Q: What does r2SCAN meta-GGA give for Pt2CuZn [No. 123]?
A: The volume is 13.8 Å³/atom.

Task: estimate the r2SCAN meta-GGA result for Be7SiN6 [No. 7].
Answer: volume 7.2 Å³/atom

Q: What does r2SCAN meta-GGA give for Li2Pd2Bi [R-3m]?
A: The volume is 16.8 Å³/atom.

Q: What does r²SCAN+rVV10 give for NaTl2F3 [No. 160]?
A: The volume is 21.3 Å³/atom.

Task: estimate the r²SCAN+rVV10 result for In2SCl3 [R-3m].
Answer: volume 26.1 Å³/atom

Task: estimate the r2SCAN meta-GGA result for Tl2HfCl6 [Fm-3m].
Answer: volume 28.1 Å³/atom

Q: What does r2SCAN meta-GGA give for Pd6SiAs2 [P-62m]?
A: The volume is 15.0 Å³/atom.

Task: estimate the r2SCAN meta-GGA result for Cu2Al2Si3P7 [Imm2].
Answer: volume 18.5 Å³/atom